First-principles data

| Crystal | Symmetry | Functional | Result |
|---|---|---|---|
| Cu$_{3}$NiO$_{4}$ | P-1 | r²SCAN+U | total magnetic moment per atom 0.01 μB per atom |
| Hf3FeCo2N | Fd-3m | r2SCAN | maximum on-site magnetic moment 2.87 Bohr magnetons; saturation magnetic polarisation J$_{s}$ 0.53 T; abs((N_↑ − N_↓)/(N_↑ + N_↓)) at E$_{F}$ 23 %; lowest energy among non-FM spin configurations, referenced to FM 153 meV per magnetic atom |
| AlHfVO$_{6}$ | Pna2$_{1}$ | r2SCAN | E$_{f}$ -3.15 eV atom⁻¹ |
| Ti$_{6}$Co$_{16}$Si$_{7}$ | Fm-3m | r2SCAN | maximum on-site magnetic moment 1.14 Bohr magnetons; saturation magnetic polarisation J$_{s}$ 0.00 T; abs((N_↑ − N_↓)/(N_↑ + N_↓)) at E$_{F}$ 0.00 %; lowest energy among non-FM spin configurations, referenced to FM -23 meV per magnetic atom |